| formula | case | method | remark | effective correlation energy U for defect charge q = 0 [eV] |
|---|---|---|---|---|
| H_i near the Al<sub>2</sub>O<sub>3</sub>/GaN(0001) interface | depth 2.5 Å in GaN from interface 1 between Ga-face (0001) GaN and Al<sub>2</sub>O<sub>3</sub>, coordinated by 1 N at q = +1, by 2 Ga at q = -1 | r2SCAN | one site in one model; its depth differs with its charge; the same calculation in HSE06 missed its lab check | -2.38 |